At the DFT-HSE06 level, rhombohedral Ti2Ru3Sb2 (11-20) in R3m (10.9 Å film) shows a computed minimum direct energy gap of 0.404 eV.
According to DFT-r2SCAN, orthorhombic Sr3Ga4 (010) in Immm (4.7 Å film) has a surface formation energy of 0.7 J m⁻².
At the MGGAC level, tetragonal ordered PbS0.8Se0.2 in I4/m shows a computed maximum bandgap in the neighbourhood of the Fermi energy of 0.787 eV and a computed energy gap between occupied and unoccupied states of 0.787 eV.
At the DFT-PBEsol level, tetragonal ordered Ti2Ge0.5Si0.5 in P4/mcc (remark: without LO-TO splitting) shows a highest phonon wavenumber at q = 0 (without LO–TO splitting) of 427 cm⁻¹.
According to DFT-r2SCAN, tetragonal Hf5Mn4Ru in P4/mmm has a magnetization M of 1.0 μB per atom.
According to PET-OMat-S (machine-learned potential), Hg3CdS2Te2 in Cm has an average volume per atom of 32 Å³/atom.
According to PBEsol+DMFT, trigonal Fe2Co5Ni3 in P3m1 has a maximum dynamically screened moment of a d shell in the paramagnetic state of 1.433 Bohr magnetons and a maximum instantaneous local moment of a d shell of 2.222 Bohr magnetons.
At the DFT-HSE06 level, tetragonal V2FeNiSn2 in I-42d shows a computed energy gap of 0.7 eV.
At the rev-vdW-DF2 level, Ca substituting for Y (next to 6 Zn) in YZnSn in P63/mmc (1 in 12) (remark: doubtful: it includes the strain energy of another functional's geometry) shows a substitution energy of 0.4 eV.
At the DFT (LDA) level, the (010) surface of Ag2SiSeTe2 in Cmc21 (11.1 Å film) shows a VBM depth below vacuum of 5.3 eV.
According to vdW-DF-C09, orthorhombic IrIn3 in Pnma has an average DOS within approximately ±0.4 eV of the Fermi level of 0.388 states/eV per atom.
According to DFT-HSE06, Pd2Sn in P-62m has a bulk modulus of 146 GPa.
At the rVV10 level, monoclinic ordered Hf0.25Zr0.25Ti0.5S2 in C2/m shows a frequency of the lowest Γ-point optical mode (negative values denote imaginary frequencies) of -87.87 cm⁻¹.
According to DFT-r2SCAN, Hf replacing Ta in tetragonal TaMn2Ge in P4/mmm (1 in 8) has an average DOS within approximately ±0.4 eV of the Fermi level of 0.451 states/eV per atom, a net spin magnetization integrated over the cell of 8.791 Bohr magnetons and a maximum local spin moment of 0.756 Bohr magnetons.
According to DFT-PBEsol, Li replacing Ni in tetragonal ZrNi2Si2 in I4/mmm (1 in 10) has an average DOS within approximately ±0.4 eV of the Fermi level of 0.530 states/eV per atom.
According to HISS, monoclinic AuAlSe2 in C2/m has a G_H of 25.75 GPa, a modulus of elasticity (Hill average) of 69.13 GPa, a Poisson's ratio (Voigt–Reuss–Hill average) of 0.342, a polycrystalline P-wave velocity of 3.917 km/s, an aggregate shear-wave velocity V_S of 1.918 km/s and a θ_D from elastic constants of 226.7 K.
At the r2SCAN+D3(BJ) level, SrTl2O2 in R-3m shows a cell length a of 3.609 Å, a c of 27.49 Å, a mass per unit volume of 8.490 g/cm^3, a nearest-neighbor distance averaged over all atoms of 2.547 Å and a Sr–neighbour distance averaged over the 6 closest atoms of 2.524 Å.
According to optB88-vdW, the neutral Sc vacancy in trigonal Sc3RuCoGa4 in P3 (27-atom cell, from the pure elements) (remark: doubtful: it includes the strain energy of another functional's geometry) has a formation enthalpy of 3.0 eV.
According to r2SCAN+SOC, tetragonal YPd2Si2 (100) in I4/mmm (12.3 Å film) has a vacuum work function of 4.4 eV.
According to DFT-PBEsol, a (100) film of Hf2Si (about 10 Å thick) has an average DOS within approximately ±0.2 eV of the Fermi level of 0.703 states/eV per atom.
According to PET-OMAD-S (machine-learned potential), hcp metallic silver (10-11) in P63/mmc (10.9 Å film) has a surface formation energy of 1.1 J m⁻². In experiments on Ag (Fm-3m), the mean surface energy is 1.1 J/m² (solid-vapour, at the melting point).
At the PBEsol+DMFT level, hexagonal Ba3ZrRu2O9 in P63/mmc shows a maximum dynamically screened moment of a d shell in the paramagnetic state of 0.966 Bohr magnetons and a maximum instantaneous local moment of a d shell of 1.679 Bohr magnetons.
At the DFT-PBEsol level, monoclinic SnGe2 (001) in C2/m (8.2 Å film, hydrogen-capped) shows a CBM depth below vacuum of 3.9 eV.
According to DFT-r2SCAN, orthorhombic YPdAl in Pnma has an average DOS within approximately ±0.4 eV of the Fermi level of 0.482 states/eV per atom.
At the DFT-PBEsol level, rhombohedral TaVMoC2 (11-20) in R3m (4.5 Å film) shows an average DOS within approximately ±0.2 eV of the Fermi level of 0.758 states/eV per atom.
At the DFT-r2SCAN level, tetragonal IrRh2 (001) in I41/amd (5.7 Å film) shows a surface formation energy of 2.9 J m⁻².
At the PET-OMat-S (machine-learned potential) level, orthorhombic Y2Se2Te in Immm (remark: without LO-TO splitting) shows a highest phonon wavenumber at q = 0 (without LO–TO splitting) of 187 cm⁻¹.
At the DFT-r2SCAN level, hexagonal hafnium(III) nitride (10-10) in P63/mmc (10.8 Å film) shows a nearest-neighbor distance averaged over all atoms of 2.216 Å, a geometric slab thickness excluding atomic radii of 9.513 Å and a minimum distance between any two atoms of 2.171 Å.
According to DFT-PBEsol, C substituting for N (next to 4 Ga) in Ga3AlN2P2 in R3m (25% C) has an average DOS within approximately ±0.4 eV of the Fermi level of 0.154 states/eV per atom.
At the DFT-r2SCAN level, Al replacing Fe in tetragonal YFeIrSi2 in I-4m2 (1 in 5) shows an average DOS within approximately ±0.4 eV of the Fermi level of 0.444 states/eV per atom.
According to BEEF-vdW, trigonal AlBNP (11-20) in P3m1 (7.9 Å film) has a CBM depth below vacuum of 3.6 eV.
At the HISS level, rhombohedral NaIn2BiI6 in R3 shows a computed maximum bandgap in the neighbourhood of the Fermi energy of 2.787 eV, a computed energy gap between occupied and unoccupied states of 2.787 eV, a G_H of 3.09 GPa, a modulus of elasticity (Hill average) of 8.55 GPa, a c11 of 18.20 GPa and a c12 of 13.75 GPa.